Simulation summary

- Ga₅AlNP₅ [Pm, #6], neutral missing gallium atom (site 5 of 5), 24-site supercell: r2SCAN+D3(BJ) (remark: doubtful: the moment doesn't fit the electron count, so bands are partly filled on this k-mesh) calculated gap between the highest occupied and lowest unoccupied levels 0.000 eV
- CdHg4Zn3S8 [P3m1], neutral Hg vacancy (site 2 of 4), 48-atom cell: DFT-PBEsol (remark: doubtful: the moment doesn't fit the electron count, so bands are partly filled on this k-mesh) calculated gap between the highest occupied and lowest unoccupied levels 0.000 eV
- In₃Ga₃As₂Sb₄ [Pmm2, #25], silicon substituting for gallium (site 1 of 3), 1 of 6 replaced: hybrid DFT (HSE06) calculated gap between the highest occupied and lowest unoccupied levels 0.000 eV
- In4P3As [Pm], neutral P vacancy (site 1 of 6), 32-atom cell: hybrid DFT (HSE06) calculated gap between the highest occupied and lowest unoccupied levels 0.000 eV
- Sc₂GeSe₄ [R3m, #160], sulfur substituting for selenium (site 1 of 4), 1 of 16 replaced: DFT (LDA) calculated gap between the highest occupied and lowest unoccupied levels 0.000 eV
- In₇GaAs₆Sb₂ [Pm, #6], mercury substituting for indium (site 6 of 7), 1 of 14 replaced: vdW-DF2 calculated gap between the highest occupied and lowest unoccupied levels 0.000 eV
- In₃Ga₂As₂Sb₃ [Imm2, #44]: hybrid DFT (HSE06) calculated gap between the highest occupied and lowest unoccupied levels 0.171 eV
- SrCa₂PbTe₄ [P2/m, #10], neutral hydrogen interstitial, 32-site supercell: hybrid DFT (HSE06) calculated gap between the highest occupied and lowest unoccupied levels 0.967 eV, total spin magnetic moment of the cell 1 μB, largest on-site spin moment 0.321 μB
- Ba2V3O9 [P21], P substituting for V (site 1 of 3), 1 in 6: r2SCAN0 calculated gap between the highest occupied and lowest unoccupied levels 4.159 eV, total spin magnetic moment of the cell 2 μB, largest on-site spin moment 0.823 μB
- ordered Ga₀.₇₅Al₀.₂₅As [P2₁, #4], germanium substituting for gallium (site 3 of 3), 1 of 12 replaced: hybrid DFT (HSE06) calculated gap between the highest occupied and lowest unoccupied levels 0.000 eV
- Ca₃SiO [Imma, #74], chromium substituting for calcium (10-fold site), dopant: Cr, 16.7%: Hartree-Fock (remark: doubtful: the cell isn't fully relaxed) calculated gap between the highest occupied and lowest unoccupied levels 0.000 eV
- La₄Ti₃O₁₂ [R-3, #148], tellurium substituting for titanium (site 1 of 2), 1 of 6 replaced: r2SCAN+D3(BJ)-ATM calculated gap between the highest occupied and lowest unoccupied levels 1.504 eV
- ordered Sb₂Se₁.₅Te₁.₅, tin substituting for antimony (site 1 of 4) in a sheet, dopant: Sn, 12.5%: hybrid DFT (HSE06) calculated gap between the highest occupied and lowest unoccupied levels 0.000 eV
- stannite Cu₂ZnGeTe₄, hafnium substituting for zinc, 1 of 4 replaced: hybrid DFT (HSE06) calculated gap between the highest occupied and lowest unoccupied levels 0.000 eV
- MgCoF4 [Cmmm], under +1% of biaxial strain in the (001) plane ({001} on the underlying tetragonal axes): HISS calculated gap between the highest occupied and lowest unoccupied levels 6.606 eV, largest on-site spin moment 2.669 μB
- In₃Ga₆As₈Te [R3m, #160], distant dopant pair: BEEF-vdW calculated gap between the highest occupied and lowest unoccupied levels 0.000 eV